[GW (G0W0@PBEsol)] geikielite (MgTiO3) (R-3): calculated band gap = 5.9 eV [observed: band gap = 3.7 eV (geikielite)]
[LDA] monoclinic SnGeSi2O8 (C2), uniaxially strained by -1.6% along [100]: calculated band gap = 3.3 eV
[GW (G0W0@PBE)] rock salt ZnO: calculated band gap = 1.8 eV [observed: ZnO (P63mc): band gap = 3.34 eV]
[LDA] cubic BaSrPb2O6 (barium strontium lead oxide) (Fm-3m), cell parameters taken from BaSrTi2O6: calculated band gap = 0.0 eV
[PBEsol] tetragonal BaIn2SnO6 (barium indium tin oxide) (P4/mmm): calculated band gap = 0.0 eV
[PBEsol+D3] orthorhombic SrBiO2I (Cmcm), under uniaxial strain of -1.5% in the [100] direction, other dimensions fixed: calculated band gap = 2.6 eV
[r2SCAN+rVV10] CaHgGeSb2 (P-6m2): calculated band gap = 0.0 eV
[GW (G0W0@PBE)] tetragonal HfTiO4 (hafnium titanium oxide) (I-4m2), +2.4% (001) biaxial strain, out-of-plane dimension fixed: calculated band gap = 3.8 eV [observed: HfTiO4 (orthorhombic, Pbcn): optical gap = 3.42 eV (film, as deposited, indirect allowed transition, XPS Hf:Ti 0.48:0.52, optical absorption)]
[GW (G0W0@PBE)] rhombohedral BiSbSTe2 (R3m): calculated band gap = 0.3 eV
[GW (G0W0@PBE)] tetragonal SnSi7 (tin silicide) (I-42m): calculated band gap = 0.9 eV
[PBEsol] tetragonal VWO4 (vanadium tungsten oxide) (I-4m2): calculated band gap = 0.0 eV
[PBE] orthorhombic TiPdSi2 (titanium palladium silicide) (Pmn2_1), -3% (001) biaxial strain: calculated band gap = 0.0 eV